Q: What does HSE06 give for a substitutional La impurity at the Ge site (La_Ge) in cristobalite-like GeSe2 in I-42d?
A: The nearest-neighbour distance d_NN of La (neighbour: Se), charge +1 is 2.83 Å, the La displacement from the ideal lattice site, charge state +1 is 2.19 Å, the nearest-neighbour distance d_NN of La (neighbour: Se), charge 0 is 2.82 Å, the La displacement from the ideal lattice site, charge state 0 is 1.69 Å, the nearest-neighbour distance d_NN of La (neighbour: Se), charge -1 is 2.83 Å and the La displacement from the ideal lattice site, charge state -1 is 1.13 Å.

Task: estimate the scalar-relativistic PBE0 result for the Cd–Bi pair (neutral atoms, isolated) (energies in the center-of-mass system, collision at zero impact parameter, lowest state found) (remark: not checked against measurements; lacks spin-orbit coupling, which matters here).
Answer: distance of closest approach r_0 at E = 1 eV 2.351 Å, distance of closest approach r_0 at E = 3 eV 2.114 Å, distance of closest approach r_0 at E = 10 eV 1.839 Å, distance of closest approach r_0 at E = 30 eV 1.574 Å and distance of closest approach r_0 at E = 100 eV 1.289 Å

Task: estimate the LAK on r2SCAN geometries result for an O atom (bonded to 1 In, 1 Ga and 1 Zn; 3.31 Å from the defect) at interstitial H (charge +1; as a hydroxyl; nearest metals Zn at 2.3 Å, In at 2.6 Å, In at 2.8 Å, Ga at 2.8 Å and Zn at 3.3 Å) in amorphous mixed oxide of indium, gallium and zinc in the atomic proportions 1:1:2 (remark: such values missed their lab check; a learned potential made the glass).
Answer: ¹⁷O NMR quadrupolar coupling parameter C_Q 3.60 MHz

Q: What does LAK on r2SCAN geometries give for an In atom (bonded to 6 O; 3.68 Å from the defect) at an O vacancy holding one H (charge -1; as H on metal; the missing O was bonded to 3 In and 1 Zn; nearest metals Zn at 1.8 Å, In at 1.8 Å, In at 2.2 Å, Zn at 2.9 Å and In at 3.2 Å) in non-crystalline In-Zn oxide of metal composition In:Zn = 2:1 (remark: such values missed their lab check, which had only other elements; a learned potential made the glass; it may ionize in a larger cell; metals trap two of the electrons, and in HSE06 such forms are almost never as stable as charge +1)?
A: The ¹¹⁵In nuclear quadrupole coupling constant (C_Q) is 211 MHz.

Task: estimate the DD-r2SCAN result for an Ag substitutional (Ag_Si) in c-Si (most stable geometry for each charge state).
Answer: lowest eigenvalue of the elastic dipole tensor in charge state -2, with the Fermi level at the VBM (positive for lattice expansion) -2.0 eV, intermediate principal value of the elastic dipole tensor (positive = expansive) for charge state -2, Fermi level at the VBM 4.8 eV and maximum principal elastic dipole, charge -2, E_F − E_VBM = 0 (positive for expansion) 4.8 eV

Task: estimate the r2SCAN-D4/SMD//B3LYP-D4 result for the breaking of the Ge–H bond in GeF3-H by aqueous HF2⁻ (3 extra explicit H2O, [etchant] = 1 M, associative pathway) (remark: this method missed its lab check).
Answer: Gibbs free energy of the reactant complex relative to the separated reactants at 25 °C 28.6 kJ mol⁻¹, G_rel of the 1st intermediate (adduct, T = 25 °C, referenced to separated reactants) -28.4 kJ mol⁻¹, Gibbs free energy of TS2 (Ge–F bond formation with H transfer) relative to the separated reactants at 25 °C -18.3 kJ mol⁻¹, second-intermediate free energy referenced to the free reactants (adduct, 25 °C) -33.5 kJ mol⁻¹, Gibbs energy of the third transition state relative to the separated reactants (Ge-H breaks and H transfer, 25 °C) 11.0 kJ/mol and free energy of the product complex with respect to the isolated reactants at 25 °C -90.8 kJ mol⁻¹

Task: estimate the LAK ΔSCF on r2SCAN geometries result for the O atom (of those within 4 Å) whose 1s level changes most at interstitial H (charge -1) in amorphous mixed oxide of indium, gallium and zinc in the atomic proportions 3:2:1 (remark: not checked against measurements; a learned potential made the glass; some sites aren't minima in HSE06; some sites include a lasting rearrangement of the glass; most sites probably have a lower form).
Answer: 1σ of the O 1s CLS (N = 7 sites) 0.51 eV

Task: estimate the rev-vdW-DF2//r2SCAN+rVV10 result for the reaction N-H* + HfCl4 → N-HfCl3* + HCl at a full inhibitor layer of dichlorodimethylsilane (bound by SiMe2Cl2 + H* → SiC2H6Cl* + HCl; 2.6 per nm²), less one molecule per cell, on amorphous Si3N4, surface groups: 4.3 NH2/nm² + 4.3 NH/nm² (surface cell area 1.16 nm²) (remark: not checked against measurements; its edge-sharing tetrahedra may be unusually reactive; one patch of a glass that a learned potential made; the slab has a lower form).
Answer: ΔE, separated reactants → separated products 0.12 eV

Q: What does PBEsol on r2SCAN+rVV10 geometries give for La_Hf at the 180° domain wall on (110) in polar orthorhombic Hf0.5Zr0.5O2 (space group Pca2_1) (with the tetragonal pattern reversed and the polar layers in register, cations ordered in planes that alternate along c, charge -1, defect at (0, 0, 0) of the non-polar parent's cell, one defect per 74 Å² of wall, wall moving with oxygen crossing the cation plane) (remark: not checked against measurements; the wall slides freely from some places; depends on the cell's width; uncorrected for its images' field, which can attract the wall)?
A: The overall DW propagation barrier across the defect site (easier direction) is 0.394 eV and the overall migration barrier of the domain wall past the defect in the harder direction is 0.448 eV.

Task: estimate the HSE06 result for Cl on C's site in a stack of monoclinic HfO2(001) between Ti3AlC(001) electrodes (in the electrode, 0.8 Å from interface 1, coordinated by 6 Ti, 7.5×10¹³ cm⁻²) (remark: one site in one model; the defect moves or rebonds away from this site; includes a wider rearrangement of the stack; run without spin; not checked against measurements).
Answer: formation energy at the electrode's Fermi level (against Cl2 molecules and graphite) 1.97 eV

Q: What does r2SCAN give for an O atom (bonded to 3 In and 1 Zn; 3.22 Å from the defect) at interstitial H (charge +1; as a hydroxyl; nearest metals Ga at 2.4 Å, In at 2.7 Å, In at 2.7 Å, Ga at 2.9 Å and Ga at 3.1 Å) in amorphous In-Ga-Zn oxide (In:Ga:Zn = 4:1:1) (remark: such values missed their lab check; a learned potential made the glass)?
A: The ¹⁷O NMR quadrupolar coupling parameter C_Q is 3.06 MHz and the quadrupolar asymmetry parameter η_Q is 0.49.

Task: estimate the r2SCAN+rVV10 result for Ga-doped rutile TiO2 with 2 Ga replacing Ti and 1 O vacancy per 8 formula units (lowest-energy config. found, fully strained (110) epi film on IrO2, SG P1) (remark: not checked against measurements; for one orientation of the dopants).
Answer: effective coordination number (ECN) of titanium 5.4, maximum Ti displacement from the ideal position 0.35 Å and maximum O displacement from the ideal position 0.28 Å

Task: estimate the transition-state theory on rev-vdW-DF2//r2SCAN+rVV10 result for the reaction nPrCOOH → C4H7O2* + H* (by C-H scission; nPrCOOH = butanoic acid) on bare Cu(111) (0.88 nm² cell, gas at 10 Pa) (remark: this method missed its lab check on sticking probabilities; assumes that the H is carried off; with estimated vibrations).
Answer: log₁₀ of the net reaction rate per surface site (s⁻¹) at 150 °C, side reactions ignored -8.1, log₁₀ of the net reaction rate per surface site (s⁻¹) at 250 °C, side reactions ignored -6.5, log₁₀ of the net reaction rate per surface site (s⁻¹) at 350 °C, side reactions ignored -5.4 and log₁₀ of the net reaction rate per surface site (s⁻¹) at 450 °C, side reactions ignored -4.6

Task: estimate the rev-vdW-DF2//r2SCAN+rVV10 result for H2 adsorbed on amorphous Al2O3 with 7.2 OH per nm², carrying the product of O-H* + RuO4 → O-RuO3(OH)* (surface cell area 1.11 nm²) (remark: not checked against measurements; one patch of a glass that a learned potential made; the slab has a lower form).
Answer: molecular adsorption energy, E(surface + molecule) − E(surface) − E(molecule) -0.11 eV

Q: What does PBEsol ΔSCF on r2SCAN+rVV10 geometries give for a surface Ni atom (bonded to 5 Si, and to C of the adsorbate; 0.2 Å above the adsorbate-free surface's top heavy atom) beside reacted Mo(CO)6 (split into C5MoO5 (on Ni and Si) and CO (on Ni)) on clean (010) face of orthorhombic NiSi (Pnma, shortest axis b) (adsorbate coverage of 0.89 per nm²) (remark: its lab check passed, but had no case like this; the thin slab distorts; the surface is metastable, as it has a lower form; other products may be lower)?
A: The Ni 2p3/2 binding energy shift relative to the substrate peak is -0.20 eV.

Q: What does r2SCAN+rVV10 give for wurtzite GaN with La on 33.3% of the cation sites ((0001) film at 0% biaxial strain, one quasi-random Ga32La16N48 cell)?
A: The effective CN of Ga is 3.9, the mean bond length of gallium atoms is 1.981 Å, the effective CN of La is 4.0, the mean bond length of lanthanum atoms is 2.376 Å, the effective CN of N is 3.2 and the mean bond length of nitrogen atoms is 2.019 Å.

Task: estimate the HSE06 on r2SCAN geometries result for a Ga atom (bonded to 4 O; 3.88 Å from the defect) at an O vacancy holding one H (charge -1; as H on metal; the missing O was bonded to 3 In and 1 Ga; nearest metals In at 1.8 Å, In at 2.4 Å, Ga at 2.6 Å, In at 3.5 Å and In at 3.6 Å) in amorphous mixed oxide of indium, gallium and zinc in the atomic proportions 2:1:1 (remark: such values missed their lab check; a learned potential made the glass; it may ionize in a larger cell; metals trap two of the electrons, and in HSE06 such forms are almost never as stable as charge +1; includes a lasting rearrangement of the glass).
Answer: C_Q (e²qQ/h) of ⁷¹Ga -19.1 MHz

Q: What does rev-vdW-DF2 give for an ordered monolayer of the alkene C12H7F17 (Ge-H* + R-CH=CH2 → Ge-CH2CH2R*, R = 1H,1H,2H,2H-perfluorodecyl) on Ge(100)-(2×1), with one H on each dimer atom (3.13 molecules per nm², 2 per cell)?
A: The number of gauche defects in the tails is 0 per cell, the mean number of surface anchoring bonds is 1 per molecule and the mean d(C_mol–Ge_surf) is 2.00 Å.

Task: estimate the CCSD(T)//ωB97X-D3(BJ) result for the gas-phase dissociative electron attachment e⁻ + RuBr → Ru + Br⁻ (remark: not checked against measurements; includes a large, rough spin-orbit shift; an atom's spin-orbit lowering may be too small).
Answer: thermochemical threshold at 0 K -0.08 eV

Q: What does B2GP-PLYP-D3(BJ)//ωB97X-D3(BJ) give for the gas-phase ion-pair formation e⁻ + SiHMe(OEt) → SiHMe⁻ + OEt⁺ (rearranged) + e⁻ (remark: not checked against measurements)?
A: The thermochemical threshold at 0 K is 9.45 eV.

Q: What does HSE06 on r2SCAN geometries give for an In atom (bonded to 5 O and 1 H; to 5 O without the defect; 1.98 Å from the defect) at interstitial H (charge -1; as H on metal; nearest metals Zn at 1.7 Å, In at 2.0 Å, In at 2.6 Å, Zn at 3.0 Å and Ga at 3.1 Å) in amorphous mixed oxide of indium, gallium and zinc in the atomic proportions 1:2:1 (remark: such values missed their lab check, which had only other elements; a learned potential made the glass; usually not the lowest form at this charge; the sign means little, as η is near 1)?
A: The ¹¹⁵In nuclear quadrupole coupling constant (C_Q) is -151 MHz.

Q: What does HSE06 give for the Co interstitial (Co_i) in orthorhombic HfO2 in Pca21 (remark: a lower state may be missing; less sure for a partly filled d or f shell; the host's gap may be too narrow; this method missed its lab check)?
A: The E(−1/0) - E_VBM is 5.29 eV and the E_CBM - E(−1/0) is 0.78 eV.

Q: What does HSE06-D3(BJ)//r2SCAN+rVV10 give for the reaction H* + Cl* → HCl(g) (recombinative desorption) at the two atoms of one dimer (Ge-H and Sn-Cl) on Ge(001)-(2×1):H surface, apart from the reacting sites (2.56 nm² supercell) (remark: r2SCAN+rVV10 missed its lab check on barriers)?
A: The activation energy barrier (E_a) is 1.71 eV, the activation energy of the reverse reaction starting from the adsorbed products is 0.08 eV and the overall energy barrier including desorption (largest rise from any state to a later one) is 1.91 eV.

Task: estimate the PBEsol on rescaled r2SCAN geometries result for an unsupported 0.63-nm-thick nanosheet with (110) faces, made of cubic RhAl in Pm-3m (slab of 3 atomic layers, ordered H adlayer (8 atoms/nm²) on the top surface).
Answer: DOS(E_F) normalised by the number of atoms in the conductor 0.419 states/(eV atom)